Calculated properties

## gaseous GeF(NH2), name: amidofluorogermanium
binary-encounter-Bethe (BEB) theory on Hartree-Fock orbitals with an ωB97M-V threshold results
remark: this method missed its lab check
total electron-impact ionization cross section at the peak: 6.44 Å²

## gaseous IrO4, name: iridium tetroxide
binary-encounter-Bethe (BEB) theory on G0W0 levels//ωB97X-D3(BJ) results
remark: not checked against measurements
total electron-impact ionization cross section at the peak: 10.5 Å²
electron impact energy at maximum σ_ion: 98 eV

## gaseous SiCl(OSiH3), name: chloro(siloxo)silicon
binary-encounter-Bethe (BEB) theory on G0W0 levels//ωB97X-D3(BJ) results
remark: this method missed its lab check
total electron-impact ionization cross section at the peak: 12.3 Å²

## gaseous AlH(OH2), name: aquahydridoaluminium
binary-encounter-Bethe (BEB) theory on G0W0 levels//ωB97X-D3(BJ) results
remark: this method missed its lab check; a structure keeps a stray imaginary mode
total electron-impact ionization cross section at the peak: 7.68 Å²